Simulation summary

interface model 2 of SiO$_{2}$ on Si(001), Si dangling bond (backed by three Si, a centre of the Pb family) near the interface, 1.1 Å into the Si from interface 1, total charge 0, reaction: Si• + H2 → Si-H + H; DFT (r2SCAN) (remark: one path at one site in one model; the same calculation in HSE06 missed its lab check); reaction energy from separated reactants to separated products 1.31 eV
Ge dangling bond with two Ge and one O back bonds near the Ge(001)/Al$_{2}$O$_{3}$ interface, 0.9 Å into the Ge from interface 1, the upper (001) face of Ge against Al2O3, total charge 0, reaction: Ge• + H2 → Ge-H + H; LC-ωPBE (remark: one path at one site in one model; not checked against measurements); reaction energy from separated reactants to separated products 1.21 eV
threefold-coordinated Si atom bonded to two Si and one O, close to the interface of HfO$_{2}$/SiO$_{2}$ on Si(001), 0.5 Å into the Si from interface 4, the lower (001) face of Si against SiO2, total charge 0, reaction: Si• + H2 → Si-H + H; HISS (remark: one path at one site in one model; the same calculation in HSE06 missed its lab check); reaction energy from separated reactants to separated products 0.82 eV